hydrogen interstitial defect in amorphous In-Ga-Mg oxide of metal composition In:Ga:Mg = 1:1:1, 154-atom sample no. 6 / r²SCAN + transition-state theory (remark: a learned potential made the glass; the activation energy is too high, to judge by measurements on In-Ga-Zn oxides) / lg(D / cm² s⁻¹) at 100 °C for q = +1 -18.2 / lg(D / cm² s⁻¹) at 200 °C for q = +1 -14.6 / lg(D / cm² s⁻¹) at 300 °C for q = +1 -12.3 / lg(D / cm² s⁻¹) at 400 °C for q = +1 -10.6
amorphous In2O3 with an O vacancy, 180-atom sample no. 6 / HISS + transition-state theory with r²SCAN prefactors (remark: a learned potential made the glass; not checked against measurements; corrected for the glass's own relaxation) / lg(D / cm² s⁻¹) at 100 °C for q = +2 -18.1 / lg(D / cm² s⁻¹) at 200 °C for q = +2 -14.6 / lg(D / cm² s⁻¹) at 300 °C for q = +2 -12.2
hydrogen interstitial (H_i) in amorphous Sn-Zn oxide with Sn:Zn = 1:2, 154-atom sample no. 3 / HSE06 + transition-state theory with r²SCAN prefactors (remark: a learned potential made the glass; the activation energy is too high, to judge by measurements on In-Ga-Zn oxides) / log10 of the defect diffusion coefficient in cm²/s at 100 °C, with the Fermi level at the CBM and trapping at charge -1 -17.3 / log10 of the defect diffusion coefficient in cm²/s at 200 °C, with the Fermi level at the CBM and trapping at charge -1 -13.9 / log10 of the defect diffusion coefficient in cm²/s at 300 °C, with the Fermi level at the CBM and trapping at charge -1 -11.7 / log10 of the defect diffusion coefficient in cm²/s at 400 °C, with the Fermi level at the CBM and trapping at charge -1 -10.2
hydrogen interstitial (H_i) in amorphous In-W oxide with In:W = 5:1, 165-atom sample no. 4 / HSE06 (relaxed in HSE06) + transition-state theory with r²SCAN prefactors (remark: a learned potential made the glass; the activation energy is too high, to judge by measurements on In-Ga-Zn oxides) / lg(D / cm² s⁻¹) at 100 °C for q = +1 -19.1 / lg(D / cm² s⁻¹) at 200 °C for q = +1 -15.4 / lg(D / cm² s⁻¹) at 300 °C for q = +1 -13.0 / lg(D / cm² s⁻¹) at 400 °C for q = +1 -11.2
hydrogen interstitial defect in amorphous In-Ga-Zn oxide of metal composition In:Ga:Zn = 1:2:1, 171-atom sample no. 5 / DD-PBE0 + transition-state theory with r²SCAN prefactors (remark: a learned potential made the glass; the activation energy is too high, to judge by measurements; the highest saddle's energy is only estimated) / lg(D / cm² s⁻¹) at 100 °C for q = +1 -16.5 / lg(D / cm² s⁻¹) at 200 °C for q = +1 -13.3 / lg(D / cm² s⁻¹) at 400 °C for q = +1 -9.8
hydrogen interstitial in low-density a-InGaZnO4 with a density of 4.75 g cm⁻³, 168-atom sample no. 1 / r²SCAN + transition-state theory (remark: a learned potential made the glass; the activation energy is too high, to judge by measurements) / log10 of the defect diffusion coefficient in cm²/s at 100 °C, with the Fermi level at the CBM and trapping at charge -1 -15.4
O-vacancy defect in a-In-Ga-Zn-O of metal composition In:Ga:Zn = 3:1:1 (atomic), mean over samples / HISS + transition-state theory with r²SCAN prefactors (remark: a learned potential made the glass; not checked against measurements) / log10 of the defect diffusion coefficient in cm²/s at 100 °C, with the Fermi level at the CBM and trapping at charge 0 -22.5
hydrogen interstitial (H_i) in amorphous Sn-Zn oxide with Sn:Zn = 1:1, mean over samples / DD-PBE0 + transition-state theory with r²SCAN prefactors (remark: a learned potential made the glass; the activation energy is too high, to judge by measurements on In-Ga-Zn oxides) / lg(D / cm² s⁻¹) at 100 °C for q = +1 -17.6 / lg(D / cm² s⁻¹) at 200 °C for q = +1 -14.2 / lg(D / cm² s⁻¹) at 300 °C for q = +1 -12.0 / lg(D / cm² s⁻¹) at 400 °C for q = +1 -10.5